Relaxed structures from a DFT study of these cases, among others:
- the reaction 1/2 O2(g) → O(surface) on initially bare Ru(10-10), after adsorbing 1.1 O per nm²
- the reaction O(g) → O(surface) on initially bare Ru(10-10), after adsorbing 1.1 O per nm²
- the reaction H2O(g) → O(surface) + H2(g) on initially bare Ru(10-10), after adsorbing 1.1 O per nm²
- the removal of one surface atom as Ru(g) on initially bare Ru(10-10), after adsorbing 1.1 O per nm²
- the removal of one surface atom as Ru(g) on bare Ru(10-10)
- the reaction 1/2 O2(g) → O(surface) on initially bare Ru(10-10), after adsorbing 2.2 O per nm²
- the reaction O(g) → O(surface) on initially bare Ru(10-10), after adsorbing 2.2 O per nm²
- the reaction H2O(g) → O(surface) + H2(g) on initially bare Ru(10-10), after adsorbing 2.2 O per nm²

They can include metastable forms and reference structures, such as a clean host or a free molecule. Learned potentials proposed many of the starting structures, and made any amorphous part.

The surface at one coverage (ORu64), relaxed in r2SCAN+rVV10 with the first 16 atoms held:
65
Lattice="10.788 0 0 0 8.5036 0 0 0 27" pbc="T T F"
Ru 0 1.063 2
Ru 2.697 1.063 2
Ru 5.394 1.063 2
Ru 8.091 1.063 2
Ru 0 5.315 2
Ru 2.697 5.315 2
Ru 5.394 5.315 2
Ru 8.091 5.315 2
Ru 1.349 3.189 2.779
Ru 4.045 3.189 2.779
Ru 6.742 3.189 2.779
Ru 9.44 3.189 2.779
Ru 1.349 7.441 2.779
Ru 4.045 7.441 2.779
Ru 6.742 7.441 2.779
Ru 9.44 7.441 2.779
Ru 1.346 1.064 4.272
Ru 4.045 1.063 4.272
Ru 6.744 1.064 4.272
Ru 9.439 1.061 4.272
Ru 1.353 5.314 4.267
Ru 4.045 5.317 4.277
Ru 6.737 5.314 4.267
Ru 9.439 5.314 4.272
Ru 2.699 3.19 5.044
Ru 5.392 3.19 5.044
Ru 2.697 7.441 5.047
Ru 5.394 7.441 5.047
Ru 8.092 3.192 5.054
Ru 10.786 3.192 5.054
Ru -0.001 7.439 5.05
Ru 8.091 7.439 5.05
Ru 0 1.063 6.647
Ru 8.091 1.063 6.647
Ru 2.693 5.317 6.648
Ru 5.398 5.316 6.648
Ru 2.7 1.063 6.651
Ru 5.391 1.063 6.651
Ru 8.097 5.308 6.664
Ru 10.782 5.308 6.664
Ru 1.349 3.186 7.42
Ru 4.045 3.193 7.419
Ru 6.742 3.186 7.42
Ru 9.439 3.174 7.391
Ru 1.347 7.445 7.416
Ru 4.045 7.443 7.422
Ru 6.744 7.445 7.416
Ru 9.439 7.417 7.431
Ru 9.44 1.054 8.942
Ru 1.36 1.075 8.957
Ru 4.045 1.07 8.96
Ru 6.731 1.075 8.958
Ru 1.374 5.33 8.95
Ru 4.046 5.314 8.965
Ru 6.717 5.33 8.95
Ru 9.439 5.3 8.979
Ru 2.683 3.196 9.641
Ru 5.408 3.195 9.641
Ru 2.706 7.437 9.637
Ru 5.385 7.437 9.637
Ru 0.016 7.465 9.64
Ru 8.075 7.465 9.64
Ru 0.017 3.171 9.691
Ru 8.073 3.17 9.691
O 9.44 4.23 10.705

The surface at one coverage (O2Ru64, net moment 0.1 μB), relaxed in r2SCAN+rVV10 with the first 16 atoms held:
66
Lattice="10.788 0 0 0 8.5036 0 0 0 27" pbc="T T F"
Ru 0 1.063 2
Ru 2.697 1.063 2
Ru 5.394 1.063 2
Ru 8.091 1.063 2
Ru 0 5.315 2
Ru 2.697 5.315 2
Ru 5.394 5.315 2
Ru 8.091 5.315 2
Ru 1.349 3.189 2.779
Ru 4.045 3.189 2.779
Ru 6.742 3.189 2.779
Ru 9.44 3.189 2.779
Ru 1.349 7.441 2.779
Ru 4.045 7.441 2.779
Ru 6.742 7.441 2.779
Ru 9.44 7.441 2.779
Ru 1.344 1.064 4.269
Ru 4.041 1.063 4.269
Ru 6.747 1.063 4.269
Ru 9.444 1.061 4.269
Ru 1.349 5.314 4.272
Ru 4.048 5.318 4.272
Ru 6.74 5.312 4.272
Ru 9.439 5.316 4.272
Ru 8.092 3.188 5.048
Ru 10.786 3.188 5.045
Ru 0.001 7.442 5.045
Ru 2.695 7.441 5.048
Ru 2.698 3.186 5.051
Ru 5.394 3.184 5.057
Ru 5.394 7.445 5.057
Ru 8.089 7.443 5.051
Ru 0 1.063 6.644
Ru 2.695 5.316 6.646
Ru 5.394 5.315 6.644
Ru 8.093 5.314 6.646
Ru 2.701 1.072 6.658
Ru 5.394 1.063 6.677
Ru 8.086 1.054 6.658
Ru 0 5.315 6.651
Ru 1.349 3.192 7.419
Ru 4.043 3.207 7.389
Ru 6.745 3.169 7.436
Ru 9.437 3.191 7.418
Ru 1.351 7.438 7.418
Ru 6.745 7.422 7.389
Ru 9.438 7.437 7.419
Ru 4.043 7.46 7.436
Ru 4.029 5.33 8.94
Ru 6.759 5.3 8.94
Ru 1.321 1.049 8.955
Ru 6.764 1.044 8.962
Ru 4.024 1.081 8.962
Ru 9.468 1.077 8.954
Ru 1.345 5.304 8.961
Ru 9.443 5.326 8.961
Ru 0.017 3.184 9.637
Ru 8.102 3.207 9.644
Ru 2.686 7.423 9.644
Ru 10.77 7.446 9.637
Ru 2.678 3.182 9.7
Ru 5.38 3.24 9.672
Ru 5.407 7.39 9.672
Ru 8.111 7.448 9.7
O 6.711 0.005 10.698
O 4.077 2.12 10.698

The surface at one coverage (O4Ru64), relaxed in r2SCAN+rVV10 with the first 16 atoms held:
68
Lattice="10.788 0 0 0 8.5036 0 0 0 27" pbc="T T F"
Ru 0 1.063 2
Ru 2.697 1.063 2
Ru 5.394 1.063 2
Ru 8.091 1.063 2
Ru 0 5.315 2
Ru 2.697 5.315 2
Ru 5.394 5.315 2
Ru 8.091 5.315 2
Ru 1.349 3.189 2.779
Ru 4.045 3.189 2.779
Ru 6.742 3.189 2.779
Ru 9.44 3.189 2.779
Ru 1.349 7.441 2.779
Ru 4.045 7.441 2.779
Ru 6.742 7.441 2.779
Ru 9.44 7.441 2.779
Ru 1.348 1.06 4.261
Ru 4.045 1.065 4.261
Ru 6.742 1.06 4.261
Ru 9.44 1.065 4.261
Ru 1.349 5.319 4.276
Ru 4.046 5.31 4.276
Ru 6.743 5.319 4.276
Ru 9.44 5.31 4.276
Ru 0.001 3.184 5.053
Ru 2.696 3.184 5.053
Ru 5.395 3.184 5.053
Ru 8.09 3.184 5.053
Ru -0.001 7.445 5.053
Ru 2.698 7.445 5.053
Ru 5.393 7.445 5.053
Ru 8.092 7.445 5.053
Ru 0 5.315 6.646
Ru 2.697 5.315 6.646
Ru 5.394 5.315 6.646
Ru 8.091 5.315 6.646
Ru 0 1.063 6.668
Ru 2.697 1.063 6.668
Ru 5.394 1.063 6.668
Ru 8.091 1.063 6.668
Ru 1.349 3.21 7.365
Ru 4.046 3.17 7.447
Ru 6.743 3.21 7.365
Ru 9.44 3.17 7.447
Ru 4.046 7.42 7.365
Ru 9.44 7.42 7.365
Ru 1.349 7.459 7.447
Ru 6.742 7.459 7.447
Ru 4.045 0.995 8.942
Ru 9.44 0.995 8.942
Ru 1.348 1.131 8.942
Ru 6.742 1.131 8.942
Ru 1.348 5.324 8.957
Ru 4.045 5.306 8.957
Ru 6.742 5.324 8.957
Ru 9.44 5.306 8.957
Ru 2.794 3.213 9.701
Ru 5.297 3.213 9.701
Ru 8.188 3.213 9.701
Ru 10.691 3.213 9.701
Ru 0.097 7.416 9.701
Ru 2.6 7.416 9.701
Ru 5.491 7.416 9.701
Ru 7.994 7.416 9.701
O 1.349 2.221 10.654
O 6.742 2.221 10.654
O 4.046 8.408 10.654
O 9.44 8.408 10.654

The surface at one coverage (O6Ru64), relaxed in r2SCAN+rVV10 with the first 16 atoms held:
70
Lattice="10.788 0 0 0 8.5036 0 0 0 27" pbc="T T F"
Ru 0 1.063 2
Ru 2.697 1.063 2
Ru 5.394 1.063 2
Ru 8.091 1.063 2
Ru 0 5.315 2
Ru 2.697 5.315 2
Ru 5.394 5.315 2
Ru 8.091 5.315 2
Ru 1.349 3.189 2.779
Ru 4.045 3.189 2.779
Ru 6.742 3.189 2.779
Ru 9.44 3.189 2.779
Ru 1.349 7.441 2.779
Ru 4.045 7.441 2.779
Ru 6.742 7.441 2.779
Ru 9.44 7.441 2.779
Ru 1.347 1.063 4.266
Ru 4.047 1.06 4.264
Ru 6.742 1.067 4.269
Ru 9.436 1.063 4.264
Ru 1.352 5.308 4.267
Ru 4.043 5.318 4.276
Ru 6.737 5.315 4.269
Ru 9.441 5.32 4.278
Ru 2.702 3.185 5.048
Ru 2.695 7.442 5.044
Ru 5.395 3.186 5.057
Ru 8.091 3.189 5.064
Ru 10.786 3.185 5.052
Ru 0.001 7.44 5.054
Ru 5.396 7.441 5.06
Ru 8.085 7.437 5.062
Ru 0.002 5.31 6.643
Ru 2.697 5.318 6.637
Ru 2.697 1.059 6.657
Ru 5.394 1.066 6.664
Ru 8.098 1.075 6.657
Ru 10.785 1.059 6.657
Ru 5.404 5.323 6.66
Ru 8.08 5.326 6.671
Ru 1.356 3.15 7.424
Ru 4.052 3.193 7.364
Ru 6.743 3.204 7.419
Ru 9.439 3.229 7.384
Ru 1.341 7.412 7.361
Ru 4.038 7.447 7.421
Ru 6.745 7.462 7.393
Ru 9.438 7.457 7.408
Ru 1.354 0.996 8.924
Ru 9.433 1.082 8.945
Ru 1.37 5.297 8.936
Ru 4.012 5.297 8.937
Ru 6.744 1.024 8.96
Ru 4.057 1.074 8.96
Ru 6.727 5.321 8.988
Ru 9.471 5.309 8.967
Ru 0.129 3.21 9.672
Ru 2.619 3.241 9.668
Ru 5.479 3.185 9.732
Ru 7.98 3.17 9.732
Ru 2.769 7.437 9.711
Ru 5.251 7.426 9.703
Ru 8.241 7.429 9.738
Ru 10.729 7.462 9.704
O 9.539 2.223 10.631
O 6.68 6.504 10.643
O 6.732 1.957 10.723
O 3.948 2.207 10.65
O 9.52 6.228 10.749
O 1.403 8.464 10.681

The surface at one coverage (O8Ru64), relaxed in r2SCAN+rVV10 with the first 16 atoms held:
72
Lattice="10.788 0 0 0 8.5036 0 0 0 27" pbc="T T F"
Ru 0 1.063 2
Ru 2.697 1.063 2
Ru 5.394 1.063 2
Ru 8.091 1.063 2
Ru 0 5.315 2
Ru 2.697 5.315 2
Ru 5.394 5.315 2
Ru 8.091 5.315 2
Ru 1.349 3.189 2.779
Ru 4.045 3.189 2.779
Ru 6.742 3.189 2.779
Ru 9.44 3.189 2.779
Ru 1.349 7.441 2.779
Ru 4.045 7.441 2.779
Ru 6.742 7.441 2.779
Ru 9.44 7.441 2.779
Ru 1.348 1.067 4.265
Ru 4.045 1.057 4.259
Ru 6.742 1.067 4.264
Ru 9.439 1.057 4.259
Ru 1.348 5.319 4.264
Ru 4.045 5.309 4.259
Ru 6.742 5.319 4.265
Ru 9.439 5.309 4.259
Ru 0.004 3.19 5.055
Ru 2.693 3.19 5.055
Ru 5.398 3.19 5.055
Ru 8.087 3.19 5.055
Ru 0.004 7.442 5.055
Ru 2.693 7.442 5.055
Ru 5.398 7.442 5.055
Ru 8.087 7.442 5.055
Ru 0.014 1.065 6.651
Ru 2.683 1.065 6.651
Ru 5.408 1.065 6.651
Ru 8.077 1.065 6.651
Ru 0.014 5.317 6.651
Ru 2.683 5.317 6.651
Ru 5.408 5.317 6.651
Ru 8.077 5.317 6.651
Ru 4.045 3.143 7.401
Ru 9.44 3.143 7.401
Ru 1.348 3.246 7.432
Ru 6.742 3.246 7.432
Ru 4.045 7.395 7.401
Ru 9.44 7.395 7.401
Ru 1.348 7.498 7.432
Ru 6.742 7.498 7.432
Ru 4.045 1.013 8.932
Ru 9.44 1.013 8.932
Ru 1.349 1.125 8.928
Ru 6.742 1.125 8.928
Ru 4.045 5.265 8.932
Ru 9.44 5.265 8.932
Ru 1.349 5.377 8.928
Ru 6.742 5.377 8.928
Ru 2.808 3.165 9.722
Ru 5.283 3.165 9.722
Ru 8.202 3.165 9.722
Ru 10.677 3.165 9.722
Ru 2.808 7.417 9.722
Ru 5.283 7.417 9.722
Ru 8.202 7.417 9.722
Ru 10.677 7.417 9.722
O 4.046 0.147 10.746
O 9.44 0.147 10.746
O 1.348 2.178 10.677
O 6.742 2.178 10.676
O 4.046 4.399 10.746
O 9.44 4.399 10.746
O 1.348 6.43 10.676
O 6.742 6.43 10.677

The surface at one coverage (O12Ru64), relaxed in r2SCAN+rVV10 with the first 16 atoms held:
76
Lattice="10.788 0 0 0 8.5036 0 0 0 27" pbc="T T F"
Ru 0 1.063 2
Ru 2.697 1.063 2
Ru 5.394 1.063 2
Ru 8.091 1.063 2
Ru 0 5.315 2
Ru 2.697 5.315 2
Ru 5.394 5.315 2
Ru 8.091 5.315 2
Ru 1.349 3.189 2.779
Ru 4.045 3.189 2.779
Ru 6.742 3.189 2.779
Ru 9.44 3.189 2.779
Ru 1.349 7.441 2.779
Ru 4.045 7.441 2.779
Ru 6.742 7.441 2.779
Ru 9.44 7.441 2.779
Ru 1.349 1.065 4.275
Ru 4.045 1.066 4.274
Ru 6.742 1.065 4.275
Ru 9.44 1.066 4.274
Ru 1.349 5.309 4.256
Ru 4.045 5.308 4.256
Ru 6.742 5.309 4.256
Ru 9.44 5.308 4.256
Ru 0.001 3.192 5.067
Ru 2.696 3.192 5.067
Ru 5.395 3.192 5.067
Ru 8.09 3.192 5.067
Ru 0.001 7.438 5.06
Ru 2.696 7.438 5.06
Ru 5.395 7.438 5.06
Ru 8.09 7.438 5.06
Ru -0.001 1.078 6.611
Ru 2.698 1.078 6.611
Ru 5.393 1.078 6.611
Ru 8.092 1.078 6.611
Ru -0.001 5.31 6.652
Ru 2.698 5.31 6.652
Ru 5.393 5.31 6.652
Ru 8.092 5.31 6.652
Ru 1.348 3.161 7.42
Ru 4.045 3.16 7.435
Ru 6.742 3.161 7.42
Ru 9.44 3.16 7.435
Ru 1.349 7.459 7.363
Ru 4.045 7.463 7.362
Ru 6.743 7.459 7.363
Ru 9.44 7.463 7.362
Ru 1.348 5.283 8.892
Ru 4.045 5.29 8.896
Ru 6.742 5.283 8.892
Ru 9.44 5.29 8.896
Ru 1.348 1.129 9.055
Ru 4.046 1.128 9.059
Ru 6.742 1.129 9.055
Ru 9.44 1.128 9.059
Ru 0.004 7.417 9.689
Ru 2.693 7.417 9.689
Ru 5.398 7.417 9.689
Ru 8.087 7.417 9.689
Ru 2.718 3.328 9.924
Ru 5.373 3.327 9.924
Ru 8.112 3.328 9.924
Ru 10.767 3.327 9.924
O 0.001 0.727 10.497
O 2.696 0.727 10.497
O 5.395 0.727 10.497
O 8.09 0.727 10.497
O 1.348 6.314 10.628
O 4.045 6.326 10.629
O 6.742 6.314 10.628
O 9.44 6.326 10.629
O 1.348 3.466 11.246
O 6.742 3.466 11.246
O 4.045 3.473 11.284
O 9.439 3.473 11.284

The surface at one coverage (O16Ru64), relaxed in r2SCAN+rVV10 with the first 16 atoms held:
80
Lattice="10.788 0 0 0 8.5036 0 0 0 27" pbc="T T F"
Ru 0 1.063 2
Ru 2.697 1.063 2
Ru 5.394 1.063 2
Ru 8.091 1.063 2
Ru 0 5.315 2
Ru 2.697 5.315 2
Ru 5.394 5.315 2
Ru 8.091 5.315 2
Ru 1.349 3.189 2.779
Ru 4.045 3.189 2.779
Ru 6.742 3.189 2.779
Ru 9.44 3.189 2.779
Ru 1.349 7.441 2.779
Ru 4.045 7.441 2.779
Ru 6.742 7.441 2.779
Ru 9.44 7.441 2.779
Ru 1.35 1.062 4.268
Ru 4.044 1.062 4.268
Ru 6.744 1.062 4.268
Ru 9.438 1.062 4.268
Ru 1.349 5.31 4.281
Ru 4.045 5.31 4.281
Ru 6.744 5.31 4.281
Ru 9.438 5.31 4.281
Ru 0 3.199 5.096
Ru 2.697 3.199 5.096
Ru 5.394 3.199 5.096
Ru 8.091 3.199 5.096
Ru 0 7.434 5.063
Ru 2.697 7.431 5.06
Ru 5.394 7.434 5.063
Ru 8.091 7.431 5.06
Ru 2.697 1.04 6.585
Ru 8.091 1.04 6.585
Ru 0 1.053 6.577
Ru 5.394 1.053 6.577
Ru 0 5.352 6.645
Ru 5.394 5.352 6.645
Ru 2.697 5.341 6.673
Ru 8.091 5.341 6.673
Ru 1.337 3.142 7.344
Ru 4.057 3.142 7.344
Ru 6.731 3.142 7.344
Ru 9.451 3.142 7.344
Ru 1.34 7.452 7.411
Ru 4.054 7.452 7.412
Ru 6.734 7.452 7.411
Ru 9.448 7.452 7.411
Ru 1.335 1.109 9.003
Ru 4.059 1.109 9.003
Ru 6.729 1.109 9.003
Ru 9.453 1.109 9.003
Ru 1.4 5.346 9.023
Ru 3.994 5.346 9.023
Ru 6.794 5.346 9.023
Ru 9.388 5.346 9.023
O 1.329 3.2 9.368
O 4.065 3.199 9.368
O 6.723 3.2 9.368
O 9.459 3.199 9.368
Ru 2.697 7.513 9.846
Ru 8.091 7.513 9.846
Ru 0 7.422 9.861
Ru 5.394 7.422 9.86
O 0 0.879 10.444
O 2.697 0.91 10.414
O 5.394 0.879 10.444
O 8.091 0.91 10.414
Ru 0 3.913 10.677
Ru 5.394 3.913 10.677
Ru 2.697 5.565 11.308
Ru 8.091 5.565 11.308
O 1.398 7.131 11.291
O 3.996 7.131 11.29
O 6.792 7.131 11.291
O 9.39 7.131 11.29
O 1.383 4.347 11.781
O 4.011 4.347 11.781
O 6.777 4.347 11.781
O 9.405 4.346 11.781

The surface at one coverage (O24Ru64, net moment 0.1 μB), relaxed in r2SCAN+rVV10 with the first 16 atoms held:
88
Lattice="10.788 0 0 0 8.5036 0 0 0 27" pbc="T T F"
Ru 0 1.063 2
Ru 2.697 1.063 2
Ru 5.394 1.063 2
Ru 8.091 1.063 2
Ru 0 5.315 2
Ru 2.697 5.315 2
Ru 5.394 5.315 2
Ru 8.091 5.315 2
Ru 1.349 3.189 2.779
Ru 4.045 3.189 2.779
Ru 6.742 3.189 2.779
Ru 9.44 3.189 2.779
Ru 1.349 7.441 2.779
Ru 4.045 7.441 2.779
Ru 6.742 7.441 2.779
Ru 9.44 7.441 2.779
Ru 4.047 5.325 4.246
Ru 9.441 5.325 4.246
Ru 1.345 1.045 4.313
Ru 4.047 1.044 4.31
Ru 6.739 1.045 4.313
Ru 9.441 1.044 4.309
Ru 1.347 5.324 4.251
Ru 6.741 5.324 4.251
Ru 2.703 3.183 5.049
Ru 8.097 3.183 5.049
Ru 5.388 3.185 5.053
Ru 10.782 3.185 5.053
Ru 2.701 7.447 5.09
Ru 5.388 7.443 5.097
Ru 8.095 7.447 5.09
Ru 10.782 7.443 5.097
Ru 2.706 5.349 6.594
Ru 5.387 5.342 6.62
Ru 8.1 5.349 6.594
Ru 10.781 5.342 6.62
Ru 2.696 1.052 6.687
Ru 5.392 1.061 6.692
Ru 8.091 1.052 6.687
Ru 10.786 1.061 6.692
Ru 1.361 3.204 7.241
Ru 6.755 3.204 7.241
Ru 4.034 3.192 7.259
Ru 9.428 3.192 7.259
Ru 1.351 7.381 7.397
Ru 4.039 7.391 7.429
Ru 6.745 7.381 7.397
Ru 9.434 7.391 7.429
Ru 1.402 5.101 8.842
Ru 4.003 5.112 8.85
Ru 6.796 5.101 8.842
Ru 9.397 5.112 8.85
Ru 4.053 1.621 9.25
Ru 9.447 1.621 9.25
Ru 1.316 1.653 9.224
Ru 6.71 1.653 9.224
O 1.315 8.097 9.25
O 6.709 8.097 9.25
O 4.05 8.053 9.353
O 9.444 8.053 9.353
O 4.088 3.443 9.974
O 9.482 3.443 9.974
O 1.299 3.454 9.974
O 6.693 3.454 9.974
O 0.026 5.71 10.282
O 5.42 5.71 10.282
O 2.692 5.828 10.285
O 8.086 5.828 10.285
O 2.662 1.246 10.644
O 8.056 1.246 10.644
O 0.009 1.236 10.694
O 5.403 1.236 10.694
Ru 0.088 7.678 10.806
Ru 5.482 7.678 10.806
Ru 2.603 7.787 10.75
Ru 7.997 7.787 10.75
Ru 5.387 4.038 11.405
Ru 10.781 4.038 11.405
O 4.011 7.388 12.08
O 9.405 7.388 12.08
Ru 2.701 5.772 12.254
Ru 8.095 5.772 12.254
O 1.387 7.434 12.262
O 6.781 7.434 12.262
O 1.349 4.548 12.507
O 4.015 4.515 12.514
O 6.743 4.548 12.507
O 9.409 4.515 12.514
